[r2SCAN] orthorhombic VMo2B2 in No. 65: average interband contribution to Im(ε) in the 800–2500 nm range = 41
[r2SCAN] Ti2PdC in R-3m: average interband contribution to Im(ε) in the 800–2500 nm range = 38
[r2SCAN] tetragonal SrPd3P in No. 129: average interband contribution to Im(ε) in the 800–2500 nm range = 23
[r2SCAN+rVV10] rhombohedral In2TaNb2S6 in No. 155: average interband contribution to Im(ε) in the 800–2500 nm range = 3.5
[r2SCAN] hexagonal La2PtP2 in No. 194: average interband contribution to Im(ε) in the 800–2500 nm range = 9.3
[r2SCAN] tetragonal TiFeRh4Zn2 in No. 123: average interband contribution to Im(ε) in the 800–2500 nm range = 34
[r2SCAN] Sc3PSe2 in C2/m: average interband contribution to Im(ε) in the 800–2500 nm range = 14
[r2SCAN+rVV10] rhombohedral Hf2SbTe2 in No. 166: average interband contribution to Im(ε) in the 800–2500 nm range = 13